Formula & Symmetry & System & Method & Result \\
\hline
orthorhombic Bi24V2O41 & No. 16 & Sn atom occupying a Bi lattice site & the study of a defect (r²SCAN, against HSE06's band edges) & defect's formation energy in mid-gap, under the growth that favours it 0.21 eV \\
tetragonal SrHfO3 & - & Rb atom occupying a Sr lattice site & the study of a defect (r²SCAN, against HSE06's band edges, with one trapped carrier's self-interaction removed) & defect's formation energy in mid-gap, under the growth that favours it -0.75 eV \\
orthorhombic Ag2SnTe2Se & No. 36 & H at an interstitial site & the study of a defect (r²SCAN+rVV10, against HSE06's band edges) & defect's formation energy in mid-gap, under the growth that favours it 1.32 eV \\
cubic ordered Cd0.875Zn0.125Te & No. 216 & Ag atom occupying a Cd lattice site & the study of a defect (r²SCAN+rVV10, against HSE06's band edges) & defect's formation energy in mid-gap, under the growth that favours it 0.25 eV; defect's formation energy in mid-gap on its cheapest site, under the growth that favours it 0.25 eV \\
monoclinic Al7BN8 & No. 8 & Ar at an interstitial site & the study of a defect (r²SCAN, against HSE06's band edges) & defect's formation energy in mid-gap, under the growth that favours it 8.12 eV; interstitial's formation energy in mid-gap, from its element 8.12 eV \\
monoclinic SnV4O12 & No. 5 & Ge atom occupying a vanadium lattice site & the study of a defect (r²SCAN, against HSE06's band edges, with one trapped carrier's self-interaction removed) & defect's formation energy in mid-gap, under the growth that favours it 1.49 eV \\
WMoO6 & Amm2 & Zr on Mo's site & the study of a defect (r²SCAN, against HSE06's band edges) & defect's formation energy in mid-gap, under the growth that favours it 3.07 eV \\
TiSn7O16 & Immm & interstitial O & the study of a defect (r²SCAN, against HSE06's band edges) & defect's formation energy in mid-gap, under the growth that favours it 3.22 eV; interstitial's formation energy in mid-gap, from its element 2.12 eV \\
tetragonal BeZnGe2As4 & No. 121 & Si atom occupying an As lattice site & the study of a defect (r²SCAN, against HSE06's band edges) & defect's formation energy in mid-gap, under the growth that favours it 1.29 eV \\
trigonal Ca2MgO3 & No. 164 & Sr atom occupying a Ca lattice site & the study of a defect (r²SCAN, against HSE06's band edges, with one trapped carrier's self-interaction removed) & defect's formation energy in mid-gap, under the growth that favours it 0.57 eV \\
monoclinic SnNbO4 & No. 8 & S at an interstitial site & the study of a defect (r²SCAN, against HSE06's band edges) & defect's formation energy in mid-gap, under the growth that favours it 1.84 eV; interstitial's formation energy in mid-gap, from its element 1.36 eV \\
tetragonal ordered MgSn0.5Ge0.5P2 & No. 82 & Fe atom occupying a Ge lattice site & the study of a defect (r²SCAN, against HSE06's band edges) & defect's formation energy in mid-gap, under the growth that favours it 2.06 eV; defect's formation energy in mid-gap on its cheapest site, under the growth that favours it 2.06 eV \\
tetragonal ordered Sn0.25Ge0.5Si0.25 & No. 122 & Al at an interstitial site & the study of a defect (r²SCAN, against HSE06's band edges) & defect's formation energy in mid-gap, under the growth that favours it 2.89 eV; interstitial's formation energy in mid-gap, from its element 2.89 eV \\
Mg8ZnN6 & P63/mcm & Ge on N's site & the study of a defect (r²SCAN, against HSE06's band edges) & defect's formation energy in mid-gap, under the growth that favours it 4.50 eV \\
tetragonal Sr4Bi2O & No. 107 & Cs atom occupying a Sr lattice site & the study of a defect (r²SCAN+rVV10, against HSE06's band edges) & defect's formation energy in mid-gap, under the growth that favours it 0.36 eV \\
Ca3In2O6 & Pmc21 & Cu on In's site & the study of a defect (r²SCAN, against HSE06's band edges) & defect's formation energy in mid-gap, under the growth that favours it 1.05 eV \\